{"compound": "trigonal In₃GaSe₂S₂", "space_group": "P3m1", "system": "neutral Ga on the Se site (site 2 of 4), supercell size: 48 atoms, reference: pure elements", "method": "rVV10", "defect formation enthalpy ΔHf [eV]": 2.19}
{"compound": "trigonal Sr₃HfV₂O₉", "space_group": "P-3m1", "system": "neutral H interstitial defect, supercell size: 30 atoms, reference: pure elements", "method": "hybrid DFT (HSE06)", "remark": "doubtful: it includes the strain energy of another functional's geometry", "defect formation enthalpy ΔHf [eV]": 2.97}